First-principles data

## tetragonal Mn1 Ru4 Sn1 V2 (space group P4/mmm)
r2SCAN meta-GGA results
magnetic moment: 0.00 μB per atom

## Li2InAlS4 (space group I-4)
r2SCAN meta-GGA results
magnetic moment: 0.00 μB per atom

## double perovskite La$_2$MgSnO$_6$
DFT (PBE) results
magnetic moment: 0.00 μB per atom

## tetragonal Fe1 Li1 O2 (space group P$\bar{4}$2$_1$m)
r2SCAN+U results
magnetic moment: 0.00 μB per atom

## tetragonal Cs1 Nb1 O3 (space group P4mm)
r2SCAN meta-GGA results
magnetic moment: 0.00 μB per atom

## tetragonal V4 Zn5 (space group I4/mmm)
r2SCAN meta-GGA results
magnetic moment: 0.00 μB per atom

## Ni2Mn3O8 (space group P63mc)
r2SCAN+U results
remark: the magnetic order is undecided
magnetic moment: 0.00 μB per atom

## LiGd2MnO6 (space group P21/c)
DFT (PBE) results
magnetic moment: 1.60 μB per atom

## orthorhombic Np1 Os1 Si1 (space group Pnma)
r2SCAN meta-GGA results
magnetic moment: 0.00 μB per atom

## orthorhombic S3 Sc2 (space group Immm)
r2SCAN meta-GGA results
magnetic moment: 0.00 μB per atom

## cubic Ir3 Ru1 (space group Pm$\bar{3}$m)
DFT (PBE) results
magnetic moment: 0.00 μB per atom

## tetragonal Cu2 Sr1 (space group I4$_1$/amd)
r2SCAN meta-GGA results
magnetic moment: 0.00 μB per atom

## U2Ru3Pt3 (space group Pmmm)
r2SCAN meta-GGA results
magnetic moment: 0.02 μB per atom

## Cu2SiSe3 (space group Cc)
HSE06 hybrid DFT results
magnetic moment: 0.00 μB per atom

## orthorhombic B2 Ir1 W2 (space group Immm)
DFT (PBE) results
magnetic moment: 0.00 μB per atom

## orthorhombic Li2 Na1 O4 P1 (space group Cmc2$_1$)
r2SCAN meta-GGA results
magnetic moment: 0.00 μB per atom